Computed values

OH-terminated amorphous SiO2 (4.1 OH nm⁻²), reaction W(CO)6 → W(CO)5* + CO at a full inhibitor layer of (dimethylamino)trimethylsilane (bound by SiMe3(NMe2) + H* → SiC3H9* + C2H7N; 2.8 per nm²), less one molecule per cell,, supercell area 1.45 nm², p_gas = 10 Pa by transition-state theory on r²SCAN+rVV10 (remark: not checked against measurements; one patch of a glass that a learned potential made; the slab has a lower form; with estimated vibrations) => log10 of the net rate per site in s⁻¹, ignoring competing reactions (150 °C) -14.1, log10 of the net rate per site in s⁻¹, ignoring competing reactions (250 °C) -11.5, log10 of the net rate per site in s⁻¹, ignoring competing reactions (350 °C) -9.7